First-principles data

Sc2RhZn in P4/mmm / PBEsol / compression modulus: 108 GPa
BeAg2SnS4 in I-4, #82 / PET-OMat-S (machine-learned potential) / compression modulus: 60 GPa
GaAl2PN2 in P3m1, #156 / PET-OMAD-S (machine-learned potential) / compression modulus: 138 GPa
Li4AuNI2 in Immm, #71 / PET-MAD-S 1.6 (machine-learned potential) / compression modulus: 29 GPa
sodium hexafluorozirconate in P-31m, #162 / PBEsol / compression modulus: 43 GPa
Sr6SSe3Te2 in C2/m / PET-OMAD-S (machine-learned potential) / compression modulus: 45 GPa
stannite Cu2HgGeTe4 in I-42m / PBEsol / compression modulus: 54 GPa
V3MoSi2 in Fmm2, #42 / PBEsol / compression modulus: 215 GPa
Ti3Ir2NiZn3 in P-62m, #189 / PBEsol / compression modulus: 176 GPa
Sn6SiGe5 in Cm, #8 / HSE06 / compression modulus: 56 GPa
Na4OBrI in I4mm, #107 / SevenNet-l3i5 (machine-learned potential) / compression modulus: 21 GPa
Bi4As2Se3 in P-3m1 / SevenNet-l3i5+D3(BJ) (machine-learned potential) / compression modulus: 51 GPa
YLuCo4Ge4 in Cmmm, #65 / PET-OMat-S (machine-learned potential) / compression modulus: 127 GPa
delafossite silver aluminate in R-3m, #166, at a pressure of 12 GPa / PBEsol / compression modulus: 224 GPa
HfSiGe2O8 in Cmm2, #35 / PET-MAD-S 1.6 (machine-learned potential) / compression modulus: 246 GPa
CsSiTe3 in P-1, #2 / PET-OMat-S+D3(BJ) (machine-learned potential) / compression modulus: 14 GPa